Calculated properties

NaInTe2 [I4/mcm], on the r2SCAN+rVV10 structure by DD-RSH-CAM with spin-orbit coupling => calculated direct gap Eg^dir 1.75 eV